Calculated properties

According to DD-RSH-CAM, Zr substituting for Cu in chalcopyrite CuGaS2 (I-42d) (1 in 8) (remark: doubtful) has a net spin moment of the cell of 1 μB.
According to r2SCAN+D3(BJ)-ATM, the (1 0 0) surface plane of ScCuOS (P4/nmm) (3.6 Å film) has a surface energy of 0.88 J/m².
According to vdW-DF3-opt1, Se substituting for Cl (4-fold site) in Rb2AgBiCl6 (I4/m) (1 in 18) has a calculated widest gap near the Fermi level of 1.723 eV and a calculated gap between filled and empty levels of 0.000 eV.
According to DFT-LDA, the (101) surface of CaIr2Zn4 (I4/mmm) (12.3 Å film) has a work function of 4.20 eV.
At the BEEF-vdW level, substitutional P on the Sb site in CdSb2 (P-3m1) (1 in 18) shows a density of states within about 0.4 eV of the Fermi level of 0.441 states/eV per atom.
According to r2SCAN+SOC, neutral antisite Rh on the Nb sublattice (site 5 of 5) in TaNb14Rh (P4/mmm) (32-atom cell) has a density of states within about 0.4 eV of the Fermi level of 1.001 states/eV per atom.
According to r²SCAN, the (100) surface of TiNi2Cu (Pmmn) (6.3 Å film) has a mean distance to the nearest neighbour of 2.458 Å, a distance between the film's outermost nuclei of 4.258 Å and a shortest distance between two atoms of 2.434 Å.
At the DFT-LDA level, substitutional Nb on the Ti site in TiMnTe4 (P-3m1) (1 in 4) (remark: doubtful) shows a net spin moment of the cell of 10.37 μB.
At the GGA-PBEsol level, a neutral Sn interstitial in Fe3Sn4 (C2/m) (28-atom cell) shows a largest shift of a host atom of 2.427 Å.
According to HSE06+D3(BJ), BrCl (Cmcm) has a calculated band gap of 3.01 eV.
At the rVV10 level, Mg2Rh (I4/mmm) (remark: doubtful: it includes the strain energy of another functional's geometry) shows a formation energy of -0.41 eV per atom.
According to HSE, Cs2HfBrI5 (I4mm) has a calculated widest gap near the Fermi level of 3.097 eV and a calculated gap between filled and empty levels of 3.097 eV.
At the GGA-PBEsol level, the (010) surface of Na2Li2NpO5 (Cm) (6.7 Å film) shows an electron affinity of 2.44 eV.
At the GGA-PBEsol level, the (0 1 0) surface plane of Au2Sn2Sb (Cmc2_1) (6.3 Å film) shows a work function of 4.43 eV.
According to HSE12s, a neutral Se vacancy (next to 3 Zr) in LiZrMn2Se6 (P-3m1) (30-atom cell) (remark: doubtful) has a net spin moment of the cell of 23 μB.
At the HSE level, the (0 1 0) surface plane of Ag2Te2S (C2/m) (8.5 Å film) shows a density of states within about 0.2 eV of the Fermi level of 0.287 states/eV per atom.
According to r²SCAN, substitutional Rh on the Co site in CaCo2In9 (P6/mmm) (1 in 6) has a lattice constant a of 8.732 Å, a lattice constant c of 4.172 Å, a mean distance from the doped site to its 9 nearest neighbours of 2.775 Å and a change in volume per atom of 0.798 %.
At the r²SCAN level, a neutral Ni vacancy (site 1 of 2) in FeRhNi6 (P-6m2) (24-atom cell, from the pure elements) shows a formation energy of 1.49 eV.
At the HSE level, substitutional C on the O site in antiperovskite Ca3SnO (Pm-3m) (1 in 8) (remark: doubtful: the moment doesn't fit the electron count, so bands are partly filled on this k-mesh) shows a calculated widest gap near the Fermi level of 0.260 eV, a calculated gap between filled and empty levels of 0.000 eV, a net spin moment of the cell of 1.25 μB and a largest spin moment on one atom of 0.309 μB.
At the DFT-LDA level, SrZn2F6 (C2/m) shows an elastic Debye temperature of 253.0 K.
At the r²SCAN level, ScNiZnAl (Imm2) shows an elastic Debye temperature of 420.4 K.
According to GGA-PBEsol, a neutral Ta interstitial in La2TaNbO8 (C2) (24-atom cell, from the pure elements) has a formation energy of 3.66 eV.
According to HSE, a neutral Mo vacancy (site 1 of 3) in WMo3C2 (P2) (24-atom cell, from the pure elements) (remark: doubtful: it includes the strain energy of another functional's geometry) has a formation energy of 2.67 eV.
According to HSE, the (0 1 0) surface plane of SrScCuTe3 (P2_1/m) (8.4 Å film) has a mean distance to the nearest neighbour of 2.755 Å, a distance between the film's outermost nuclei of 7.515 Å and a shortest distance between two atoms of 2.552 Å.